Y$_{3}$Sc$_{4}$N$_{7}$ (C2/m, no. 12), 43% unlike-species pairs, C2/m ordering
functional: r2SCAN
energy relative to the C2/m order with 48% unlike pairs: -0.921 meV/atom